First-principles data

| compound | space group | case | functional | remark | result |
|---|---|---|---|---|---|
| hexagonal Ge3Si | P6_3mc, hexagonal | - | PBEsol | - | lattice constant a 3.964 Å; lattice constant c 13.02 Å |
| rhombohedral PbCdSSe | R3m, rhombohedral | - | MACE-MPA-0+D3(BJ) (machine-learned potential) | - | bulk modulus 62 GPa |
| polar orthorhombic ZrO2 | - | (100) face, 5.3 Å thick film | LDA | - | ionization energy 7.47 eV |
| monoclinic Mg6AlB3S12 | Pm, monoclinic | - | PBE0 | - | calculated band gap 3.86 eV |
| TiVO4 | P21/m | - | PET-OMat-S (machine-learned potential) | - | volume 16.8 Å³/atom |
| monoclinic Y2ScIn3N6 | Pm, monoclinic | - | PET-MAD-S 1.6 (machine-learned potential) | - | volume 15.3 Å³/atom |
| Ti4Al2CN | P-3m1 | neutral Al vacancy, 32-atom cell, from the pure elements | r²SCAN | doubtful: it includes the strain energy of another functional's geometry | defect formation energy 3.24 eV |
| monoclinic InGaAl2N4 | Cm, monoclinic | (010) face, 4.9 Å thick film | PBE | - | electron affinity 4.31 eV |
| 3R-MoSSe | R3m | sheet, 4 layers | LDA | doubtful: the gap is so narrow that the bands may be crossed or inverted | calculated smallest direct gap 0.330 eV |
| tetragonal SrAl4 | I4/mmm, tetragonal | In_Al (4-fold site), 1 of 20 replaced | PBEsol | - | substitution energy 0.00 eV |
| orthorhombic FeTeSe | Pmn2_1, orthorhombic | (100) face, 7.5 Å thick film | MS2 | doubtful | ionization energy 5.13 eV |
| HfZrN2 | I41/amd | (001) surface, 4.5 Å film | vdW-DF-cx | - | density of states within about 0.2 eV of the Fermi level 0.464 states/eV per atom |